Calculated properties

Formula & Symmetry & Theory & Remark & Result \\
\hline
thallium holmium protactinium sulfide (Tl$_3$Ho$_3$PaS$_8$) & #166 & DFT-HSE06 & 4f levels left out & calculated minimum direct energy gap 1.91 eV \\
actinium copper osmium oxide (AcCuOsO$_6$) & #1 & DFT-r2SCAN & - & m$_h$* (19° from b) 6.2 m0; m$_h$ at 20° to the (001) plane normal 9.6 m0 \\